DFT results

compound, space group, theory, enthalpy of formation [eV per atom]
monoclinic CoCuO2, C2/m, r2SCAN+U, -1.01
Fe3TaSe5, Pmm2, r2SCAN+rVV10, -0.48
trigonal ReLi2Cl6, P-31m, r2SCAN, -1.37
monoclinic InC, Pc, r2SCAN+rVV10, 0.01
cubic Ga2RhV, Fm-3m, r2SCAN, -0.50
Bi2Ti4O11, C2/c, r2SCAN+U+rVV10, -2.76
monoclinic Al5Be20Ni2Mn3, C2, PBEsol, -0.25
triclinic WNbSrO6, P-1, r2SCAN, -2.83
trigonal CrLiO2, P-3m1, r2SCAN+U, -2.34
cubic Ru4Cu3O12, Im-3, r2SCAN+U, -1.09
orthorhombic Ir5Os2Ru3Re2, Amm2, r2SCAN, -0.15
hexagonal AlGa5As6, P6_3cm, r2SCAN, -0.48
tetragonal GaFeCu2S4, I-42m, HSEsol, -0.64
monoclinic Al2Ge3N4, P2_1, r2SCAN, -0.72
monoclinic CrAlSc3N5, P2/c, r2SCAN, -1.74
cubic FeK4Te3, P2_13, r2SCAN, -0.96
orthorhombic TiBa2SiP4, Cmc2_1, r2SCAN, -1.00
Cr(BF4)F, C2/c, r2SCAN+U, -2.91
trigonal Ru2P2S, P-3m1, r2SCAN+rVV10, -0.37
IrWSe5, P21, r2SCAN+rVV10, -0.36
triclinic TaFeAcSrO6, P-1, r2SCAN+U, -3.17
Mn2VS3, P-6m2, r2SCAN+rVV10, -1.14
orthorhombic V2MgSe4, Pmc2_1, r2SCAN+rVV10, -1.05
orthorhombic In2Be3O4, C222_1, r2SCAN, -2.12